First-principles data

[AsO(OH)2]⁻ in aqueous solution, trigonal-pyramidal geometry, singlet state by ωB97M-V/SMD//B3LYP-D4 with no outer waters => As–oxo Wiberg bond index 1.14, As-OH bond order (Wiberg) 0.68